DFT results

Σ17(334) grain boundary in molybdenum containing an interstitial sulfur impurity at site 3 / LDA (CP2K, on a learned potential's structure) / resistance-area product 0.8706 fΩ m²
a Σ11(113) grain boundary in Rh with S in hole 1 / LDA (CP2K, on a learned potential's structure) / resistance-area product 0.6065 fΩ m²
Cu Σ11(113) GB with a vacancy at the compressed site (2× supercell) / LDA (SIESTA, unrelaxed, minimal basis) / resistance-area product 0.234 fΩ m²
Σ5(210) boundary of rhodium with its compressed atomic site left vacant in a cell enlarged by a factor of 2 / r²SCAN (our DFT code, on a learned potential's structure) / resistance-area product 0.468 fΩ m²